r2SCAN+rVV10 predicts that Ca3Cu2Ge2P4 in P-3m1 has a shear modulus of 20.5 GPa, a Young's modulus of 55.0 GPa, a Poisson ratio of 0.34, a density of 3.84 g/cm³, a hydrostatic bulk modulus of 53.0 GPa and a universal anisotropy index of 8.6.

r2SCAN+rVV10 gives Ba<sub>3</sub>Ga<sub>2</sub>Sb<sub>4</sub> in C2/m a plasma frequency of 1.25 eV, a rms Fermi velocity of 3.77 ×10⁵ m/s, a resistivity times mean free path of 128 ×10⁻¹⁶ Ω m², a lowest plasma frequency of 0.86 eV, a highest plasma frequency of 1.60 eV and a resistivity times mean free path along best axis of 81.9 ×10⁻¹⁶ Ω m².